Computed values

When rhombohedral ordered Hf0.75Ti0.25Se2 in R-3m (at 4.5 gigapascals) is calculated with r2SCAN+D3(BJ), the calculated band gap is 0.0 eV.

When trigonal TiZr2SrBa2O9 in P-3m1 is calculated with hybrid DFT (HSE06), the calculated band gap is 4.1 eV.